DFT results

Task: estimate the GGA-PBEsol result for rhombohedral Cd6SeTe5 (R3).
Answer: Debye temperature from elastic wave velocities 160.8 K

Task: estimate the PBEsol+DMFT result for RuO2 (P42/mnm).
Answer: max. long-lived d moment (PM state) 0.656 Bohr magnetons, largest instantaneous d-shell moment m_inst 1.662 Bohr magnetons and quasiparticle mass renormalization 1.668

Q: What does GGA-PBEsol give for cubic YMgLaAg (F-43m)?
A: The bulk modulus K is 50 GPa.

Q: What does MN12-L give for hexagonal NaNbS2 (P-6m2)?
A: The theoretical direct gap Eg,dir is 1.435 eV.

Q: What does r²SCAN give for NaCl-type barium monotelluride (at 1 GPa)?
A: The electron effective mass is 0.37 m0.

Task: estimate the GGA-PBEsol result for Ta2Si (I4/mcm).
Answer: elastic tensor component C33 353.9 GPa, elastic tensor component C44 135.5 GPa, isotropic Poisson ratio (VRH) 0.283, longitudinal wave velocity of the polycrystalline aggregate 5.301 km/s, aggregate shear-wave velocity VS 2.916 km/s and Debye temperature from elastic wave velocities 385.4 K

Q: What does MS-PBEl give for trigonal ZrNb2Si2C5 (P3m1)?
A: The volume is 13.1 Å³/atom.

Q: What does GAM give for tetragonal Tl2SnTe (I-42d)?
A: The formation energy per atom is 0.06 eV per atom.

Task: estimate the GGA-PBEsol result for trigonal Co2AlGe2 (P-3m1).
Answer: bulk modulus K 157 GPa

Task: estimate the optB88-vdW result for monoclinic ordered Mg0.5Cd0.5Se (Cm) (remark: doubtful: it includes the strain energy of another functional's geometry).
Answer: mixing energy relative to CdSe and MgSe in the P63mc structure 2.556 meV/atom

Task: estimate the r²SCAN result for rhombohedral Al7As5Sb2 (R3m) (at 6 GPa).
Answer: volume 22.9 Å³/atom

Q: What does r²SCAN+rVV10 give for RbBaSbCl6 (P312)?
A: The hole conductivity effective mass (directional harmonic mean) is 1.969 m0.

Q: What does HSE give for orthorhombic ScLiGaAl (Pmmm)?
A: The density of states within about 0.2 eV of the Fermi energy is 0.385 states/eV per atom, the avg. Fermi velocity vF is 6.369 10⁵ m/s, the Hill-averaged shear modulus GH is 50.08 GPa, the Hill Young's modulus EH is 120.6 GPa, the isotropic Poisson ratio (VRH) is 0.204 and the longitudinal wave velocity of the polycrystalline aggregate is 6.139 km/s.

Task: estimate the PET-OMAD-S (machine-learned potential) result for cubic Sc4As3N (Pm-3m).
Answer: Hill-averaged shear modulus GH 66.83 GPa, Hill Young's modulus EH 165.1 GPa, highest Γ-point phonon frequency of the simulation cell 317.9 cm-1, isotropic Poisson ratio (VRH) 0.235, longitudinal wave velocity of the polycrystalline aggregate 6.305 km/s and aggregate shear-wave velocity VS 3.711 km/s

Task: estimate the HSEsol result for CoCuAl2 (Imm2).
Answer: aggregate shear-wave velocity VS 3.162 km/s and Debye temperature from elastic wave velocities 462.0 K

Q: What does PET-OMAD-S (machine-learned potential) give for tetragonal CaSn2S3 (I4/mmm)?
A: The volume is 23.4 Å³/atom.